Computed values

Q: What does r²SCAN give for layered perovskite LiLaNb2O7 [I-4m2, No. 119]?
A: The formation energy is -3.07 eV per atom.

Task: estimate the GGA-PBE result for ordered Sn0.625Ge0.375 [P-43m, No. 215].
Answer: formation energy 0.03 eV per atom

Task: estimate the GGA-PBE result for TaNbMoP3 (tantalum niobium molybdenum phosphide) [P3m1, No. 156] (remark: doubtful: it includes the strain energy of another functional's geometry).
Answer: formation energy -0.87 eV per atom

Task: estimate the GGA-PBE result for the Nb-Ni-Zn compound NbNi9Zn2 [P4/mmm, No. 123] (remark: doubtful: it includes the strain energy of another functional's geometry).
Answer: formation energy -0.19 eV per atom